Simulation summary

monoclinic La2Te4O11 in C2/c / DFT-r2SCAN / αe: 4.46 / electron polaron stabilization energy: 218 meV / hole Fröhlich coupling constant: 4.63 / hole-polaron binding energy Eb: 229 meV / average LO phonon energy: 46 meV
orthorhombic CdZnSe2 in Pmn2_1 / r2SCAN+rVV10 and r2SCAN / αe: 0.389 / electron polaron stabilization energy: 11 meV / electron-polaron mass m_pol: 0.12 m_0 / hole Fröhlich coupling constant: 0.912 / hole-polaron binding energy Eb: 25 meV / average LO phonon energy: 27 meV